Calculated properties

ωB97M-V//r2SCAN+rVV10 run on acetic acid adsorbed on Si(100)-(2×1), with one OH and one H on each dimer, and every OH on the same side of the row, coverage 0.85 per nm², reacted: 1 of its O on 1 Si, 1 of its C on 1 Si, inserted into a surface bond, and in the surface 1 Si-Si bond opened (remark: not checked against measurements; other products may be lower) finished: adsorption energy with surface reaction, referenced to the gas-phase molecule (exothermic negative) = -1.19 eV